Calculated properties

## aqueous Sc(OH)F(H2O)-OSc(OH)2(H2O) + HF2⁻ reaction (Sc–O cleavage, Sc2O3 cluster model), with 3 extra explicit water molecules and 1 M etchant, route where the new group first attaches to the metal
LC-ωPBE-D3(BJ)/SMD//B3LYP-D4 results
remark: this method missed its lab check; the metal has fewer neighbors than in many solids, so may react far more easily than its film; the metal may hold too few waters; ωB97M-V's barriers on metals are below measured ones; forms with a further bridge, which can be much lower, were left out
log10 of the Eyring rate per bond in s⁻¹ (25 °C, 1 mol/L of etchant): 4.1

## the aqueous cleavage of the Si-Ge bond of Si(GeH3)(OH)2-GeH3 (a cluster model of SiGe) by water, 4 further explicit waters, in pure water, associative path
PBE0-D3(BJ)/SMD//B3LYP-D4 results
remark: this method missed its lab check; the change with temperature is unreliable; ωB97M-V's barriers for Ge and SiGe are far above those from measured etch rates
log10 of the Eyring rate per bond in s⁻¹ (80 °C, in pure water): 1.4
log10 of the Eyring rate per bond in s⁻¹ (160 °C, in pure water): 1.7

## Si–O bond cleavage in Si(OH)3-OH via acid hydrolysis with H3O⁺ in water, 2 extra explicit H2O, [etchant] = 1 M, associative pathway
PBE0-D3(BJ)/SMD//B3LYP-D4 results
remark: this method missed its lab check; the change with temperature is unreliable; probably too high, as the hydronium must stay beside the bond
log10 of the Eyring rate per bond in s⁻¹ (80 °C, 1 mol/L of etchant): 3.0
log10 of the Eyring rate per bond in s⁻¹ (160 °C, 1 mol/L of etchant): 3.3

## scission of the Si-N bond of Si(OH)3-NH2 (a Si3N4 model cluster) by HF2⁻ in aqueous solution, +1 explicit H2O, [etchant] = 1 M, associative route
r2SCAN-D4/SMD//B3LYP-D4 results
remark: this method missed its lab check; the change with temperature is unreliable; with so few waters the barrier may be far off; ωB97M-V's Si-N barriers are far below those from measured etch rates
log10 of the Eyring rate per bond in s⁻¹ (80 °C, 1 mol/L of etchant): 4.8

## aqueous-phase scission of the silicon–germanium bond in SiH2(GeH3)-GeH3 (a molecular model for SiGe) by HF, 2 extra explicit H2O, [etchant] = 1 M, associative pathway
r2SCAN-D4/SMD//B3LYP-D4 results
remark: this method missed its lab check; the change with temperature is unreliable; ωB97M-V's barriers for Ge and SiGe are far above those from measured etch rates
log10 of the Eyring rate per bond in s⁻¹ (80 °C, 1 mol/L of etchant): -3.3

## wet-etch step in which aqueous H3O⁺ cleaves the Si-Si bond of the Si cluster model Si(SiH3)3-SiH3 by acid hydrolysis, dissociative mechanism, 3 additional explicit waters, etchant concentration 1 mol/L
r2SCAN-D4/SMD//B3LYP-D4 results
remark: this method missed its lab check; the change with temperature is unreliable; probably too high, as the hydronium must stay beside the bond
log10 of the Eyring rate per bond in s⁻¹ (80 °C, 1 mol/L of etchant): -18.4
log10 of the Eyring rate per bond in s⁻¹ (160 °C, 1 mol/L of etchant): -14.2

## the aqueous cleavage of the Si-N bond of SiF3-NHSi(NH2)3 (a cluster model of silicon nitride) by HF, 3 further explicit waters, etchant at 1 mol/L, associative path
ωB97M-V/C-PCM//B3LYP-D4 results
remark: this method missed its lab check; the change with temperature is unreliable; another path, with a much lower barrier, may be taken instead; ωB97M-V's Si-N barriers are far below those from measured etch rates
log10 of the Eyring rate per bond in s⁻¹ (80 °C, 1 mol/L of etchant): 5.8

## aqueous Si–Si oxidation with ClO⁻ as the oxidant at the Si(OH)2-Si edge unit of a Si(100) cluster model (ten-atom Si cage, dangling bonds saturated with hydrogen), concerted oxidation with 3 additional explicit waters, etchant concentration 1 mol L⁻¹
PBE0-D3(BJ)/SMD//B3LYP-D4 results
remark: this method missed its lab check; the change with temperature is unreliable; only the oxidant's O transfer was searched, and its Cl transfer may be much faster
log10 of the Eyring rate per bond in s⁻¹ (80 °C, 1 mol/L of etchant): 5.3

## aqueous oxidation of the Ge-Ge bond of Ge(OGeH3)2(GeH3)-GeH3 (a cluster model of germanium under its native oxide) by HO2⁻, microsolvated by 3 additional H2O, c(etchant) = 1 mol/L, oxidation in multiple steps
PBE0-D3(BJ)/SMD//B3LYP-D4 results
remark: this method missed its lab check; the change with temperature is unreliable; ωB97M-V's barriers for Ge and SiGe are far above those from measured etch rates
log10 of the Eyring rate per bond in s⁻¹ (80 °C, 1 mol/L of etchant): 2.0

## the aqueous oxidation of the Si-Si bond of SiH(OH)-Si on an edge of a ten-atom cage cut from silicon and capped with H, as on a (100) face (a cluster model of silicon) by H2O2 with NH3, 3 further explicit waters, etchant at 1 mol/L, its parts already together, multistep oxidation
r2SCAN-D4/SMD//B3LYP-D4 results
remark: this method missed its lab check; the change with temperature is unreliable
log10 of the Eyring rate per bond in s⁻¹ (80 °C, 1 mol/L of preassociated etchant): 5.3

## aqueous cleavage of the Si-Si bond of SiH2-SiH2 in the ring SiH2(SiH2)4 (a cluster model of amorphous silicon) by water, in neat water with 3 additional explicit waters, direct route without adduct formation
r2SCAN-D4/SMD//B3LYP-D4 results
remark: this method missed its lab check; the change with temperature is unreliable
log10 of the Eyring rate per bond in s⁻¹ (80 °C, in pure water): -4.7
log10 of the Eyring rate per bond in s⁻¹ (160 °C, in pure water): -3.0

## breaking of the silicon-silicon bond in SiH(SiH3)2-SiH3 (a molecular model of silicon) by the F⁻ ion in water, 6 additional explicit water molecules, 1 M etchant, direct pathway without adduct formation
ωB97M-V/C-PCM//B3LYP-D4 results
remark: this method missed its lab check; the change with temperature is unreliable
log10 of the Eyring rate per bond in s⁻¹ (80 °C, 1 mol/L of etchant): -5.1